* first transition state in the aqueous cleavage of the Si-Si bond of SiH(OSiH3)(SiH3)-SiH3 (a cluster model of silicon's native oxide) by HF, 3 further explicit waters, etchant at 1 mol/L, associative path; at this point: Si-F forms and 2 H transfers: ωB97M-V/SMD//B3LYP-D4 Wiberg bond index (WBI) for the Si-Si bond to the departing group 0.96, partial charge on the central Si from IAO population analysis 0.69 e, IAO atomic charge on the departing Si atom 0.37 e, Si-F Wiberg bond order (forming bond) 0.27
* Sn–O bond cleavage in Sn(OH)3-OSn(OH)3 (a cluster model of SnO2) by HF in aqueous solution, plus 2 explicit H2O, etchant conc. 1 M, route beginning with attachment of the incoming group to the metal: r2SCAN-D4/SMD//B3LYP-D4 (remark: this method missed its lab check; the change with temperature is unreliable; the metal has fewer neighbors than in many solids, so may react far more easily than its film; the metal may hold too few waters; ωB97M-V's barriers on metals are below measured ones; forms with a further bridge, which can be much lower, were left out) log10 of the per-bond transition state theory rate in s⁻¹ at 80 °C in 1 M etchant 6.4
* electron-impact ion-pair formation from gas-phase AsO2Br giving AsO2⁺ and Br⁻: r2SCAN-D4//ωB97X-D3(BJ) (remark: not checked against measurements) 0 K thermochemical threshold energy 9.64 eV
* RuAl(110) (clean surface), Ti atom (bonded to 4 Br, and to Ru of the surface) of intact adsorbed TiBr4, at a coverage of 1.00/nm²: r2SCAN ΔSCF on r2SCAN+rVV10 geometries (remark: its lab check passed, but had no case like this; partly dissociated, with a bond stretched by over 18%; its calibration, in a metal, may not carry over; at best metastable, as a reacted form is lower; less sure for a transition metal in a compound) Ti 2p3/2 binding energy (referenced to the Fermi level, calibrated to one measured line) 454.64 eV
* α-quartz silicon(IV) oxide (No. 154), F_O center, total spin moment of 0 μB in the +1 charge state and 1 μB in the 0 charge state: HISS (remark: one charge is never the lowest (negative U); one vibration describes it poorly; such barriers missed their lab check, and real ones can be far lower) classical activation energy for hole capture at charge 0, from the CC diagram 2.26 eV
* Lu-substituted polar orthorhombic ZrO2 with Lu on 12.5% of cation sites and 3.12% of the O sites vacant to compensate it, stress-free, one Zr28Lu4O62 SQS, most favourable unconstrained ferroelectric reversal path identified in a cell of 32 f.u.: HSE06 on r2SCAN+rVV10 geometries (remark: not checked against measurements) activation barrier for ferroelectric switching 6.0 meV per formula unit
* 2H-tungsten(IV) selenide, As_Se center: DD-RSH-CAM shortest As–W separation, defect charge 0 2.52 Å, As off-site displacement, q = 0 0.05 Å
* (O2)_i in a-GaZnO (Ga:Zn = 1:2), charge 0, as a triplet O2 molecule, with O bonded to no metal, and O bonded to Zn at 2.48 Å: DFT-r2SCAN (remark: a learned potential made the glass) length of the O-O bond 1.208 Å, highest defect-mode frequency in the harmonic, fixed-host approximation 1573 cm⁻¹, mean Bader atomic charge Q_B of the specified O atoms -0.04 e
* copper (No. 225), cleavage through a sheet of Ir on Cu sites in the (111) plane, Ir coverage 4.52 atoms nm⁻² or 1 per 4 primitive 1×1 cells, no net cell charge, cleavage through a 2.06 Å interlayer gap: DFT-r2SCAN normal traction T_n at rigid opening δ = 0.25 Å 21.3 GPa, normal traction T_n at rigid opening δ = 0.45 Å 24.9 GPa, normal traction T_n at rigid opening δ = 0.65 Å 23.5 GPa, normal traction T_n at rigid opening δ = 0.9 Å 19.2 GPa, normal traction T_n at rigid opening δ = 1.4 Å 11.0 GPa, normal traction T_n at rigid opening δ = 2.2 Å 3.86 GPa
* free-standing ZrO2 slab (parent phase: cubic Fm-3m, orientation: (111), cation layers: 5), H2O uptake: 2 per 45 Å² per face: r2SCAN on r2SCAN+rVV10 geometries (remark: not checked against measurements; the film left that phase as it relaxed, and what it became depends on the search) surface excess energy per unit area relative to the parent crystal and gaseous H2O at 0 K, averaged over both sides -0.040 J m⁻², total energy referenced to the bulk monoclinic (P21/c) crystal and isolated H2O molecules at T = 0 K 156.6 meV per cation
* V_O near the a-SiO2/a-InGaZnO4 interface, model 2, 5.4 Å into the amorphous SiO2 from interface 1, total charge 0, reaction: Si-Si + HF → Si-F + H-Si: DFT-HSE06 (remark: one path at one site in one model; not checked against measurements) energy of the initial state with respect to the neutral site plus free HF -0.29 eV, ΔE_TS vs. neutral site + HF(g) 1.80 eV, final-state energy, E_FS, with the bare neutral site and HF in the gas phase as the energy zero -1.02 eV
* C2H4* on the Ni-terminated δ-Ni2Si(100) surface (axes b < a < c): rev-vdW-DF2 (remark: this method missed its lab check on binding energies) ΔG_ads (harmonic approximation, 200 °C, 10 Pa) -0.18 eV, ΔG_ads (harmonic approximation, 300 °C, 10 Pa) 0.05 eV, ΔG_ads (harmonic approximation, 400 °C, 10 Pa) 0.28 eV
* V_In–3H complex near the a-Al2O3/bixbyite In2O3(001) interface, in bixbyite In2O3, 3.7 Å from interface 1: DFT-r2SCAN (remark: one site in one model; not checked against measurements) binding energy against dissociation into 3 free H atoms (positive = bound), with charge 0 conserved 15.02 eV, binding energy (positive if bound) relative to 3 free H atoms (Fermi level at the VBM of bixbyite In2O3) 15.02 eV, binding energy (positive if bound) relative to 3 free H atoms (Fermi level at mid-gap of bixbyite In2O3) 15.02 eV, binding energy (positive if bound) relative to 3 free H atoms (Fermi level at the CBM of bixbyite In2O3) 13.15 eV
* the reaction Mo(acac)* + O* → Mo(CH3C(O)CC(CH3)O)* + OH* on Mo(110), acac: acetylacetonate: harmonic transition-state theory on r2SCAN+rVV10//rev-vdW-DF2 (remark: the same calculation in rev-vdW-DF2 missed its lab check on barriers; the barrier may be far too high, as the path may not begin at the reactant's lowest pose) log₁₀(k_1/s⁻¹), forward step, per site with θ = 1 for each adsorbed reactant, T = 200 °C -4.5, log₁₀(k_1/s⁻¹), forward step, per site with θ = 1 for each adsorbed reactant, T = 300 °C -1.4, log₁₀(k_1/s⁻¹), forward step, per site with θ = 1 for each adsorbed reactant, T = 400 °C 0.7, log10 k_b (s⁻¹ per site, unit coverages) at 300 °C 4.8
* gas-phase dissociative electron attachment e⁻ + GaMe(NH3) → Ga(NH3) + CH3⁻: ωB97M-V//ωB97X-D3(BJ) (remark: not checked against measurements) 0 K thermochemical threshold energy 2.59 eV
* α-PbO2-type (TiO2)_8 cell with Nd occupying 1 and Ta occupying 1 of the Ti positions, most stable arrangement identified, P1 cell fully relaxed at 0 GPa: r2SCAN+rVV10 (remark: not checked against measurements; the α-PbO2-type cell is partly reconstructed; the α-PbO2-type cell's phonons weren't tested) average Ti bond length 1.942 Å, effective co-ordination number of titanium 5.5, average Ta bond length 2.091 Å, effective co-ordination number of tantalum 7.1, average Nd bond length 2.377 Å, effective co-ordination number of neodymium 7.4
* TiN(100) (clean surface), surface N atom (bonded to 5 Ti, and to Si of the adsorbate; 0.3 Å above the adsorbate-free surface's top heavy atom) beside intact adsorbed SiCl4, at a coverage of 0.86/nm²: r2SCAN+rVV10 (remark: at best metastable, as a reacted form is lower) d_min(N–Ti) 2.27 Å, maximum N–Ti bond length 2.43 Å, length of the N-Si bond to the adsorbed species 1.71 Å
* Al/Rh-terminated RhAl(110) with adsorbed CH3CNCH3: RPBE//rev-vdW-DF2 (remark: the same calculation in rev-vdW-DF2 missed its lab check) formation energy (gas-phase references: CH4, NH3, H2) 3.74 eV
* wurtzite CoO(0001) with 5.7 bridging OH per nm² (a model of cobalt's native oxide), MoCl5 adsorbed on a full inhibitor layer of butanethiol (bound by BuSH + OH* → C4H9S* + H2O; 5.7 per nm²), less one molecule per cell,, 1.40 nm² cell, gas at 10 Pa: transition-state theory on optB88-vdW//r2SCAN+rVV10 (remark: not checked against measurements; it binds more strongly between the inhibitors; its electronic state is in doubt; rates may be too high at low temperature; the adsorbed precursor has a lower state, perhaps behind a barrier; the adsorbed precursor is ionized, so this holds only at about one per cell; this method nearly closes the oxide's gap; with estimated vibrations) log10 of the equilibrium fractional coverage of the molecular (non-dissociated) precursor state at 400 °C, ignoring its reactions -4.2
* w-Al0.83Sc0.17N:Lu with Lu at 12.5% of cation sites, 0 GPa, Al34Sc8Lu6N48 quasirandom supercell, single configuration: r2SCAN+rVV10 (remark: this method missed its lab check) squared thickness-mode coupling factor k_t² 17.5 %
* reaction SiCl2SiCl3* → SiCl3* + SiCl2* on Si-terminated tetragonal MoSi2(112) precovered with 3.2 CH per nm², periodic surface cell of 1.24 square nanometres: harmonic transition-state theory on rev-vdW-DF2 (remark: this method missed its lab check on clean surfaces' barriers; the surface itself rearranges; the barrier may be too high, as the path starts above the reactants' lowest state) log10 k_b (s⁻¹ per site, unit coverages) at 300 °C -1.5
* Ge(100)-(2×1) with H-Ge-Ge-H surface dimers, reaction Ge-H* + TiCl4 → Ge-TiCl3* + HCl (ligand exchange on a hydrogen-ended surface), 1.28 nm² simulation cell: transition-state theory on HSE06-D3(BJ)//r2SCAN+rVV10 with a ωB97M-V cluster correction (remark: not checked against measurements) log10 of the gas-surface reaction rate in s⁻¹ per free site at a reactant gas pressure of 1 Torr and 100 °C -10.7, log10 of the gas-surface reaction rate in s⁻¹ per free site at a reactant gas pressure of 1 Torr and 200 °C -8.1, log10 of the gas-surface reaction rate in s⁻¹ per free site at a reactant gas pressure of 1 Torr and 300 °C -6.3, log10 of the gas-surface reaction rate in s⁻¹ per free site at a reactant gas pressure of 1 Torr and 400 °C -5.1, log10(k/s⁻¹) from the adsorbed state at 100 °C -6.8, log10(k/s⁻¹) from the adsorbed state at 200 °C -2.7
* electron-induced loss of a singly charged bromine cation from gas-phase CHCl2Br leaving neutral CHCl2 and 2 free electrons: ωB97M-V//ωB97X-D3(BJ) 0 K thermochemical threshold energy 14.15 eV
* SrTiO3 (perovskite), (111) film clamped to the lattice of SrIrO3, space group Cc, pseudocubic axes a ≤ b ≤ c, single domain at 0 K and fixed strain: DFT-PBEsol (remark: the same calculation in r2SCAN+rVV10 missed its lab check; functionals disagree on how polar it is; seems to include a switch that may be irreversible; the cell is polar, so this may be a frozen ferroelectric's response; its symmetry isn't settled; omits the quantum motion that keeps real SrTiO3 non-polar) out-of-plane dielectric constant between fields of ±1 MV/cm 372, induced OOP polarization at 1 MV/cm (dielectrically stiffer sense) 26.63 μC/cm2, capacitive energy density at 1 MV/cm (E ⊥ film plane, stiffer bias direction) 5.39 J/cm³